PBEsol on HSE06 geometries predicts that Ga on Zn's site next to N on O's site in InGaZnO4 (space group P2/m) (Ga and Zn ordered in rows, charge +1, spin 1/2, on the O site with 2 Ga and 2 Zn at a mean 2.03 Å, about Cs symmetry, nucleus: Ga with 4 O at 1.87 to 2.17 Å and 1 N at 1.96 Å, 1.96 Å from the atom with the most spin, mean of 2 alike) (remark: the isotropic part lacks core polarization) has an isotropic hf interaction constant a of ⁶⁹Ga of -95.8 MHz and a ⁶⁹Ga anisotropic hyperfine parameter b (A∥ = a + 2b) of -0.93 MHz.
HSE06 hybrid DFT gives As incorporated on the N sublattice (AsN) in wurtzite gallium nitride (charge +1, spin 1/2, about C1 symmetry, nucleus: Ga with 3 N at 1.90 to 1.91 Å and 1 As at 2.36 Å, 2.36 Å from the atom with the most spin) (remark: the isotropic part lacks core polarization) an isotropic hf interaction constant a of ⁶⁹Ga of -108 MHz and a ⁶⁹Ga anisotropic hyperfine parameter b (A∥ = a + 2b) of 35.2 MHz.
r²SCAN on HSE06 geometries predicts that F incorporated on the As sublattice (FAs) in ZB gallium arsenide (charge +1, spin 1/2, about Cs symmetry, nucleus: Ga with 4 As at 2.45 to 2.47 Å, 4.06 Å from the atom with the most spin) (remark: this charge is never the stable one; the isotropic part lacks core polarization; in a test radical the isotropic part was over 25% off the all-electron value) has an isotropic hf interaction constant a of ⁶⁹Ga of 103 MHz and a ⁶⁹Ga anisotropic hyperfine parameter b (A∥ = a + 2b) of 5.34 MHz.
HSE06 hybrid DFT predicts that the Ga vacancy (VGa) in beta-gallium(III) oxide (charge 0, spin 1/2, on the Ga site with 4 O at a mean 1.84 Å, about C1 symmetry, nucleus: Ga with 5 O at 1.87 to 2.08 Å, part of the defect, 3.19 Å from the atom with the most spin) (remark: this charge is never the stable one; the isotropic part lacks core polarization) has an isotropic hf interaction constant a of ⁶⁹Ga of -4.13 MHz and a ⁶⁹Ga anisotropic hyperfine parameter b (A∥ = a + 2b) of 0.44 MHz.
r²SCAN on HSE06 geometries gives Ga on Zn's site next to a vacancy of Zn in wurtzite ZnO (space group P63mc) (charge 0, spin 1/2, about C1 symmetry, nucleus: Ga with 4 O at 1.80 to 1.90 Å, part of the defect, 4.77 Å from the atom with the most spin) (remark: the isotropic part lacks core polarization; in a test radical the isotropic part was over 25% off the all-electron value) an isotropic hf interaction constant a of ⁶⁹Ga of -1.68 MHz and a ⁶⁹Ga anisotropic hyperfine parameter b (A∥ = a + 2b) of 0.07 MHz.